We ran r2SCAN+U+rVV10 on Co3Si4O10Cl2 (C2/m) (remark: the magnetic order is undecided) and found that its magnetic moment is 0.47 Bohr magnetons per atom.
When the (111) surface of Pd3B2 (Ia-3) is calculated with r2SCAN meta-GGA, the work function φ is 4.89 eV.
When Ti₄NbOs (No. 12) is calculated with r2SCAN meta-GGA, the E_f is -0.27 eV atom⁻¹.
When LaSc₄GeN₃ (No. 63) is calculated with r2SCAN meta-GGA, the bulk modulus B is 110 GPa.
When CrCo₆Be₅ (No. 65) is calculated with r2SCAN meta-GGA, the magnetic moment is 0.00 Bohr magnetons per atom.
We ran r2SCAN meta-GGA on RbGa2TiSbO8 (P42/m) and found that its shear elastic modulus is 56 GPa and its Young's modulus E is 148 GPa.
We ran r2SCAN meta-GGA on ScRh₃Ge₂ (No. 164) and found that its bulk modulus B is 167 GPa.
We ran OFR2 on RhPtSb₂ (No. 51) and found that its average volume per atom is 19.7 Å^3/atom.